Calculated properties

SF₄ adsorbed on the clean, buckled-dimer Ge(100)-p(2×2) surface, not dissociated, surface concentration 0.78E14 cm-2 / HSE06-D3//r2SCAN+rVV10 (remark: the same calculation in r2SCAN+rVV10 missed its lab check; at best metastable, as a reacted form is lower in r2SCAN+rVV10) / adsorption energy E_ads (negative = exothermic) -0.42 eV